YTiF6 (Fm-3m), -1% biaxial strain in the (110) plane / PBEsol+DMFT / largest screened d-shell local moment in the paramagnetic phase 0.978 μ_B / maximum equal-time d-shell moment 1.210 μ_B
cubic intermetallic VNi (Pm-3m, #221) / MS-B86bl (remark: doubtful: it includes the strain energy of another functional's geometry) / formation energy per atom -0.06 eV/atom
cubic intermetallic IrTi<sub>7</sub> (Fm-3m, #225) / PBEsol / mean atomic volume 16.0 Å³/atom
trigonal Ga<sub>5</sub>InN<sub>5</sub>As (P3m1, #156) / GAM / density of states within about 0.4 eV of the Fermi energy 0.103 states/eV per atom
hexagonal neptunium trichloride (NpCl<sub>3</sub>) (P6<sub>3</sub>/m, #176), under uniaxial strain of +1.5% in the [0001] direction / HSE06 / magnetic moment per atom 1.00 μB/atom
Ti2PtAl3 (P63/mmc), +1% biaxial strain in the (0001) plane / MS-B86bl (remark: doubtful) / mean atomic volume 16.1 Å³/atom
hexagonal intermetallic MnGa<sub>2</sub>Al<sub>6</sub> (P-62m, #189) / PET-OMat-S (machine-learned potential) / G<sub>VRH</sub> 29.46 GPa / E<sub>VRH</sub> 79.21 GPa / C11 154.7 GPa / C12 71.42 GPa / C13 61.48 GPa / C33 94.94 GPa
SrAg4Sn (F-43m) / r2SCAN / mean atomic volume 21.5 Å³/atom
tetragonal intermetallic Zr<sub>3</sub>Au<sub>2</sub>In (P4/mmm, #123) / PET-MAD-S 1.6 (machine-learned potential) (remark: without LO-TO splitting) / ω<sub>max</sub>(Γ) 184 cm^-1
rhombohedral intermetallic Nb<sub>7</sub>Ni (R-3m, #166) / SevenNet-l3i5 (machine-learned potential) / mean atomic volume 17.6 Å³/atom
Ru2Co3Ag3 (Pmm2) / HSE12 / calculated bandgap energy 0.00 eV
trigonal Ti<sub>4</sub>Mg<sub>2</sub>CN (P-3m1, #164) / PET-OMAD-S (machine-learned potential) / G<sub>VRH</sub> 59.06 GPa / E<sub>VRH</sub> 146.5 GPa / C11 219.0 GPa / C12 61.28 GPa / C13 35.25 GPa / C33 160.4 GPa